{"compound": "monoclinic HfO2", "space_group": "P21/c", "system": "Sr on Hf's site next to Zr on Hf's site, charge -1, spin 1/2, about C1 symmetry, nucleus: Zr with 7 O at 1.94 to 2.29 Å, part of the defect, 3.84 Å from the atom with the most spin", "method": "PBEsol on HSE06 geometries", "remark": "the isotropic part lacks core polarization", "Zr-91 spin-dipolar hyperfine constant A_dip (A∥ = A_iso + 2A_dip) [MHz]": -0.07}
{"compound": "the aqueous cleavage of the Si-H bond of SiH(SiH3)2-H (a cluster model of silicon) by HF", "system": "6 further explicit waters, etchant at 1 mol/L, associative path", "method": "LC-ωPBE-D3(BJ)/SMD//B3LYP-D4", "remark": "this method missed its lab check", "ΔG_RC relative to isolated reactants (T = 25 °C) [kJ mol⁻¹]": 27.9, "Gibbs free energy of the first transition state (Si-F bond formation and 2 H transfers) relative to the separated reactants at 25 °C [kJ mol⁻¹]": 80.5, "G(adduct intermediate) − G(separated reactants) at 25 °C [kJ mol⁻¹]": 75.9, "G_rel of the second TS (Si–H bond rupture with H transfer, 25 °C, zero at the isolated reactants) [kJ mol⁻¹]": 87.0, "ΔG of the product complex vs. separated reactants (25 °C) [kJ mol⁻¹]": -18.7}
{"compound": "palladium silicide (Pd₂Si)", "space_group": "P-62m", "system": "Ir_Si center, the lowest of the inequivalent sites", "method": "PBEsol on r²SCAN geometries", "remark": "not checked against measurements", "Ir impurity formation energy, referenced to bulk Ir and bulk Si [eV]": 3.67}
{"compound": "hydroxylated α-Al₂O₃(0001) (15.3 bridging OH nm⁻²)", "system": "reaction O-H* + TiBr4 → O-TiBr3* + HBr (first ligand exchange), 1.37 nm² cell", "method": "r²SCAN+rVV10", "E_HOMO (slab, vs. vacuum, before reaction) [eV]": -5.57, "lowest unoccupied orbital energy of the unreacted slab on the vacuum scale [eV]": -0.60, "position of the slab's highest filled level on the vacuum scale following the reaction and release of any volatile product [eV]": -6.88, "slab LUMO energy relative to vacuum after the reaction step (any gaseous product removed) [eV]": -4.40}
{"compound": "the aqueous cleavage of the Si-Si bond of SiH-Si at a corner of a ten-atom cage cut from silicon and capped with H, as on a (111) face (a cluster model of silicon) by acid hydrolysis with H3O⁺", "system": "3 further explicit waters, etchant at 1 mol/L, direct path with no adduct", "method": "B3LYP-D4/C-PCM", "remark": "this method missed its lab check; probably too high, as the hydronium must stay beside the bond", "Gibbs free energy increase at 25 °C between the two points that define the ωB97M-V barrier [kJ mol⁻¹]": 211.2}
{"compound": "low-k organosilicate glass (SiCOH) with a 1:1 CH3:Si ratio (Si₂₂C₂₂O₃₃H₆₆ supercell)", "system": "reaction Si-CH3 + HBr → Si-Br + CH4 of one molecule with one Si-CH3 bond, at one 1.85 Å bond picked for a low product, with the attacked Si bonded to 2 O and 2 C, and the leaving C to 3 H and 1 Si at angles of 111°, 111° and 112° to the bond", "method": "PBE0-D3(BJ) on r²SCAN+rVV10 geometries", "remark": "barely checked against measurements; the glass is a bond-switching model; probably about 0.2 eV too low, to judge by coupled cluster on molecules", "TS energy (relative to the isolated molecule and bare glass) [eV]": 1.13, "barrier to reaction from the molecule's energetically most favourable state beside the bond [eV]": 1.48}
{"compound": "4H-silicon carbide", "space_group": "P6₃mc", "system": "nearest-neighbor Sc_Si–Sc_Si pair, 4H polytype, charge -1, spin 1/2, on the quasi-cubic site of Si and the quasi-cubic site of Si, about C1 symmetry, nucleus: Sc with 4 C at 2.09 to 2.13 Å, part of the defect, 2.12 Å from the atom with the most spin", "method": "HSE06", "remark": "not checked against measurements; the sign means little, as η is near 1", "C_Q(⁴⁵Sc) [MHz]": -12.2, "quadrupole asymmetry parameter": 0.97}
{"compound": "*SiHF₂ → *SiF₂ + *H over Pt(111)", "method": "rev-vdW-DF2", "remark": "this method missed its lab check; the saddle is mainly another motion than the bond's breaking", "activation energy (E_a) relative to the adsorbed reactant state [eV]": 0.06}
{"compound": "reaction Ti(N(CH3)2)2Cl2* → Ti(N(CH3)2)2Cl* + Cl* on Al-terminated Al3Ti(110) precovered with 8.6 C per nm²", "system": "1.4 nm² cell", "method": "harmonic transition-state theory on rev-vdW-DF2", "remark": "this method missed its lab check on clean surfaces' barriers; the surface itself rearranges; the layer rearranges into a higher form than its reference, and a lower one may exist; an adsorbed state may be short-lived; the layer rearranges into a lower form than its reference; the layer has a lower arrangement that the search missed; the barrier may be too high, as the path starts above the reactants' lowest state; counts from the reactant's rearranged layer; may include a further rebuilding of the surface; the barrier may be too low, as DFT didn't follow the whole path", "log10 of the site-normalized backward rate constant in s⁻¹ at unit coverages, 300 °C": 1.1}
{"compound": "gaseous ZnMe(Me-amd)", "system": "name: (N,N'-dimethylacetamidinato)(methyl)zinc", "method": "G0W0@ωB97X-D3(BJ)//ωB97X-D3(BJ)", "IE of occupied level 1, numbered from the top with degenerate levels merged [eV]": 7.8}
{"compound": "Ag-doped, O-deficient tetragonal Hf₀.₅Zr₀.₅O₂ (P42/nmc) with Ag on 6.25% of cation sites and compensating vacancies on 4.69% of O sites", "system": "stress-free, one quasi-random Hf15Zr15Ag2O61 cell", "method": "r²SCAN+rVV10", "remark": "the tetragonal cell is distorted, and is tetragonal only on average", "average Born effective charge of Ag [e]": 1.33, "average Born effective charge of Hf [e]": 5.21, "average Born effective charge of Zr [e]": 5.32, "average Born effective charge of O [e]": -2.63}
{"compound": "tetragonal (P42/nmc) HfO₂ doped with 12.5 at.% Ti (cation basis)", "system": "clamped to the polar phase's (001) plane at -2% biaxial strain, in its own lowest orientation, one quasi-random Hf28Ti4O64 cell", "method": "LDA", "remark": "the same calculation in r2SCAN+rVV10 missed its lab check; the tetragonal cell is distorted, and is tetragonal only on average", "total energy difference with respect to the Pca2_1 ferroelectric film [meV per formula unit]": 27.0}